Computed values

tetragonal LuAu2 (I4/mmm)
functional: r2SCAN meta-GGA
σ_abs/V for a small spherical nanoparticle in water at λ = 400–700 nm: 18 μm²/μm³
σ_abs/V for a small spherical nanoparticle in water at λ = 700–1350 nm: 7.5 μm²/μm³

Bi2Se3 (C2/m)
functional: r²SCAN+rVV10
remark: elastically unstable
elastic tensor component C11: 50.0 GPa
elastic tensor component C12: 13.0 GPa
elastic tensor component C13: 14.7 GPa
elastic tensor component C22: 87.1 GPa
elastic tensor component C23: 18.3 GPa
elastic tensor component C33: 26.7 GPa

Ca6N3Br2F (P-3m1)
functional: r²SCAN shifted to the HSE06 gap
photon energy at which the direct absorption coefficient reaches 1 μm⁻¹: 3.33 eV
calculated absorption threshold measured from the band-gap energy: 0.03 eV
photon energy at which the direct absorption coefficient reaches 10 μm⁻¹: 3.67 eV
α_dir(589 nm): 0.00 per μm
theoretical maximum power conversion efficiency of a 0.5 μm thick solar cell from direct absorption: 2.1 %

orthorhombic C4N4Te (P2_12_12_1)
functional: r²SCAN+rVV10
Te 5p PDOS per atom integrated over occupied states: 2.9
Te 5p-band center vs. VBM (occupied states): -2.49 eV

monoclinic TlCuPaTe4 (P2_1/m)
functional: r²SCAN+rVV10
Pa 5f PDOS per atom integrated over occupied states: 1.8
occupied Pa 5f band center relative to the Fermi level: -1.50 eV
Te 5s PDOS per atom integrated over occupied states: 1.7
occupied Te 5s band center relative to the Fermi level: -11.35 eV
Te 5p PDOS per atom integrated over occupied states: 4.2
occupied Te 5p band center relative to the Fermi level: -2.91 eV

Cm2O2Se (P-3m1)
functional: r2SCAN meta-GGA
Cm spin moment magnitude (with SOC): 6.19 Bohr magnetons

Ba3Sr4Au2 (C2/m)
functional: r2SCAN meta-GGA
Ba 5p PDOS per atom integrated over occupied states: 6.0
occupied Ba 5p band center relative to the Fermi level: -14.86 eV
Au 5d PDOS per atom integrated over occupied states: 9.9
occupied Au 5d band center relative to the Fermi level: -4.91 eV

BiCrO4 (Cmmm)
functional: r²SCAN+U
Cr-site μ_spin magnitude (incl. SOC): 2.41 Bohr magnetons

NH4AgCl3 (P-4m2)
functional: r2SCAN meta-GGA
Re(ε) at 633 nm: -0.85
ε″(633 nm): 1.2

C36H24N6O8S4Zn2 (P-1)
functional: r²SCAN+rVV10
principal EFG component Vzz at the Zn site: 3.26 ×10²¹ V/m²
ηQ(Zn): 0.43
size of the Zn NMR quadrupolar coupling CQ: 9.63 MHz
Zn NQR frequency ν_NQR (highest line): 2.79 MHz

monoclinic GaSbI (C2/m)
functional: r²SCAN+rVV10
b-axis electron effective mass: 0.18 m₀
electron effective mass at 22° from [101]: 0.46 m₀
electron effective mass at 21° from [10−1]: 0.80 m₀

Ca2Mg12In7 (P-3)
functional: r2SCAN meta-GGA
ρλ product along the least favorable axis: 32.9 ×10⁻¹⁶ Ω m²